Simulation summary

ordered BiSbS1.5Te1.5, neutral Te vacancy (V_Te) (6-fold site) in a sheet, calculated in a cell of 20 atoms
functional: PBEsol+D3(BJ)
ionization potential: 4.74 eV

ordered InP0.75As0.25 (11-20) (R3m), 10.5-Å-thick slab
functional: HSE
ionization potential: 5.49 eV

LaBS3 (1 0 0) (P21/m), 5.0-Å-thick slab
functional: HISS
ionization potential: 6.71 eV

SnPb2S3 (0 1 0) (Pmmn), 12.4-Å-thick slab
functional: LDA
ionization potential: 4.64 eV

SnGe2 (0 0 1) (C2/m), H-terminated 8.2 Å slab
functional: rMS-RPBEl
ionization potential: 4.22 eV

TaFr2OCl5 (1 0 0) (I4mm), 3.5-Å-thick slab
functional: r2SCAN+D3(BJ)-ATM
ionization potential: 6.64 eV

InCaBr3, (010) film, ~14 Å thick, outermost In replaced by Tl
functional: GGA-PBEsol
ionization potential: 5.31 eV

PtZnLa2O6 (0 1 0) (P21/c), 11.4-Å-thick slab
functional: HISS
ionization potential: 6.81 eV

CdAl4As4Se (R3m), (11-20) surface, 6.1 Å film
functional: N12-SX
ionization potential: 5.63 eV

ordered In0.8Al0.2P0.4As0.6 (0 1 0) (Cm), 4.2-Å-thick slab
functional: GGA-PBEsol
ionization potential: 5.35 eV

MgZn3Se3Te (R3m), (11-20) surface, 8.2 Å film
functional: r²SCAN
ionization potential: 5.87 eV

CaTaNO2 (I4/mcm), (100) surface, 5.4 Å film
functional: SOGGA
ionization potential: 4.91 eV

InRuI6 (C2), sheet, 1 ML
functional: HSE06+D3(BJ)
ionization potential: 6.50 eV

Ga2HgSe2 (0 1 0) (C2/m), 5.6-Å-thick slab
functional: LDA
ionization potential: 5.26 eV

ordered Si0.5Sn0.5 (11-20) (P63mc), H-terminated 8.4 Å slab
functional: LDA
ionization potential: 4.80 eV

Sn2Pb2MgSe5 (0 1 0) (Imm2), 12.0-Å-thick slab
functional: LAK
ionization potential: 4.32 eV